Calculated properties

| Formula | Space group | Functional | Result |
|---|---|---|---|
| OZr₂ | #58 | DFT (r2SCAN) | interband ε2 averaged over 800–2500 nm 27 |
| As₃Fe₄O₁₆ | #215 | r2SCAN+U | average volume of iron atoms by Bader partitioning 6.8 Å3; average volume of arsenic atoms by Bader partitioning 8.0 Å3; average volume of oxygen atoms by Bader partitioning 15.6 Å3 |
| AsCsF₄ | #4 | DFT (r2SCAN) | average volume of cesium atoms by Bader partitioning 36.4 Å3; average volume of arsenic atoms by Bader partitioning 16.2 Å3; average volume of fluorine atoms by Bader partitioning 16.8 Å3 |
| Ag₃Sn | #44 | DFT (r2SCAN) | bare intraband plasma frequency ħω_p 7.22 eV; minimum unscreened ħω_p over polarizations 6.97 eV; negative of the ratio of the real to the imaginary part of the permittivity at 633 nm 1.0; solar energy absorption of an opaque layer 23 %; visible light transmittance of a 10 nm film 24 %; interband ε2 averaged over 800–2500 nm 38 |
| Ag₃PtSr₃ | #12 | DFT (r2SCAN) | n(Pt 5d) per atom summed over filled states 9.5; occupied Pt 5d band center relative to the Fermi level -2.45 eV; n(Ag 4d) per atom summed over filled states 9.9; occupied Ag 4d band center relative to the Fermi level -5.00 eV |
| Cl₆CoKRu | #5 | hybrid DFT (HSE06) | computed band gap Eg 2.10 eV |
| Ti3CoIr2 | P4/mmm | DFT (r2SCAN) | average volume of titanium atoms by Bader partitioning 9.2 Å3; average volume of cobalt atoms by Bader partitioning 16.2 Å3; average volume of iridium atoms by Bader partitioning 21.2 Å3 |
| Pd₅Te | #65 | DFT (r2SCAN) | interband ε2 averaged over 800–2500 nm 53 |
| Cl₁₅NiTh₆ | #229 | r2SCAN+rVV10 | dNN(Ni–Th) 2.75 angstrom; dNN(Th–Cl) 2.79 angstrom |
| CoFeP₆ | #12 | DFT (r2SCAN) | zz component of the Fe electric-field-gradient tensor in its principal axis system 7.00 ×10²¹ V/m²; η of the EFG at Fe 0.31; zz component of the Co electric-field-gradient tensor in its principal axis system -1.06 ×10²¹ V/m²; η of the EFG at Co 0.43; Co quadrupolar coupling constant CQ (absolute value) 10.8 MHz; max. NQR freq. (Co) 2.26 MHz |
| Y2(SeO3)3 | P63/m | DFT (r2SCAN) | n(Y 4d) per atom summed over filled states 1.2; mean energy of the filled yttrium 4d states measured from the valence band edge -2.83 eV; n(Se 4p) per atom summed over filled states 2.1; mean energy of the filled selenium 4p states measured from the valence band edge -4.36 eV; n(O 2p) per atom summed over filled states 4.9; mean energy of the filled oxygen 2p states measured from the valence band edge -2.12 eV |
| C₃₁H₃₄Co₃O₆P₃ | #1 | r2SCAN+rVV10 | average volume per atom 10.4 Å3/atom |